free-standing Hf₀.₅Zr₀.₅O₂ slab (parent phase: monoclinic P21/c, orientation: (110), cation layers: 8), alternating Hf and Zr planes, 1 × (2 N substituted for 3 O) per 38 Å² cell on each surface; HSE06 on r2SCAN+rVV10 geometries (remark: this method missed its lab check; the k-mesh can miss a band edge); ionisation energy I from bulk Ev at the face with higher E_vac: 6.76 eV; IP (bulk VBM, lower-vacuum-level side): 6.43 eV